Crystal  Space group  Case  Method  Result
LN-type zinc tin trioxide  -  +4.5% uniaxial strain along [1-100], other dimensions held  PBEsol  E(ε) − E(0) 20.52 meV per atom; uniaxial stress (tension positive) 12.36 GPa
tetradymite-type Sb2SeTe2  R-3m  +6.75% shear strain between [1-100] and [0001]  r²SCAN+D3(BJ)  E(ε) − E(0) 5.123 meV per atom; shear stress 0.574 GPa
wurtzite InN  P63mc  +1.5% uniaxial strain along [1-100]  PET-OMat-S (machine-learned potential)  E(ε) − E(0) 1.673 meV per atom; uniaxial stress (tension positive) 2.231 GPa
BaGaAlSe4  P4/nbm  -1.5% biaxial strain in the (001) plane  r2SCAN  E(ε) − E(0) 2.546 meV per atom; ⟨σ_∥⟩ (tension positive) -0.956 GPa